Simulation summary

With LAK on r²SCAN geometries, we obtain for an In atom (bonded to 6 O; 3.61 Å from the defect) at interstitial H (charge -1; as H on metal; nearest metals In at 1.8 Å, In at 1.9 Å, In at 2.6 Å, Zn at 3.2 Å and In at 3.6 Å) in amorphous InGaZnO4 (cooled at 270 K/ps) (remark: such values missed their lab check, which had only other elements; a learned potential made the glass; usually not the lowest form at this charge) a C_Q (e²qQ/h) of ¹¹⁵In of -92 MHz.